Calculated properties

HfRhP [F-43m] was studied in r2SCAN, where its lowest Γ-point phonon frequency excluding acoustic modes (imaginary reported as negative) equals 209.9 cm^-1 and its double refraction (n_e − n_o) equals 0.000.